GGA-PBEsol gives a neutral O monovacancy (V_O) (next to 1 Ge) in GeMg₂O₈Sn₂ (C2/m) (26-atom cell, chemical potentials of the pure elements) a defect formation energy of 4.47 eV. vdW-DF-cx predicts that a neutral Mg monovacancy (V_Mg) (10-fold site) in Ba₂Mg₁₇ (R3̄m) (38-atom cell, Ba-rich growth conditions) (remark: doubtful: it includes the strain energy of another functional's geometry) has a defect formation energy of 0.93 eV. r²SCAN gives a neutral Fe-on-Pt antisite defect (Fe_Pt) in FePtSb₂Zr₂ (I4̄2d) (24-atom cell, chemical potentials of the pure elements) (remark: doubtful) a defect formation energy of 2.37 eV. GGA-PBEsol predicts that a neutral La monovacancy (V_La) in Ca₂LaRuSr (P4/mmm) (30-atom cell, chemical potentials of the pure elements) has a defect formation energy of 2.24 eV. r2SCAN+rVV10 gives a neutral Br monovacancy (V_Br) (site 1 of 3) in Br₆Ge₂Pb (R3̄m) (36-atom cell, chemical potentials of the pure elements) (remark: doubtful: the cells may differ in a second way, such as a distortion that only some of them made, so their differences needn't come from the stated change) a defect formation energy of 2.76 eV. r2SCAN+D3(BJ)-ATM gives a neutral Sb monovacancy (V_Sb) (site 4 of 4) in As₃In₈PSb₄ (Pm) (32-atom cell, chemical potentials of the pure elements) a defect formation energy of 2.53 eV. HSE06 predicts that a neutral Rh-on-La antisite in MgLaRh4 (F-43m) (24-atom cell, from the pure elements) (remark: doubtful: it includes the strain energy of another functional's geometry) has a defect formation energy of 2.74 eV. HSE06 gives a neutral Ba monovacancy (V_Ba) (4-fold site) in BaO₃Sn₂ (C2) (36-atom cell, chemical potentials of the pure elements) (remark: doubtful: it includes the strain energy of another functional's geometry) a defect formation energy of 7.16 eV. GGA-PBEsol gives a neutral Ir monovacancy (V_Ir) in IrRh₉Ti₂ (P4/mmm) (48-atom cell, chemical potentials of the pure elements) (remark: doubtful) a defect formation energy of 1.77 eV. r²SCAN gives a neutral Fe-on-Sn antisite defect (Fe_Sn) in FeMnSnTa (F4̄3m) (32-atom cell, chemical potentials of the pure elements) (remark: doubtful: the cells may differ in a second way, such as a distortion that only some of them made, so their differences needn't come from the stated change) a defect formation energy of -0.34 eV. LDA predicts that a neutral W monovacancy (v_W) (next to 6 Se) in S₄Se₄VW₃ (P3m1) (36-atom cell, chemical potentials of the pure elements) (remark: doubtful: it includes the strain energy of another functional's geometry) has a defect formation energy of 4.86 eV. r2SCAN+SOC predicts that a neutral S interstitial in HfZrCS (R3m) (28-atom cell, from the pure elements) (remark: doubtful: it includes the strain energy of another functional's geometry) has a defect formation energy of 5.82 eV.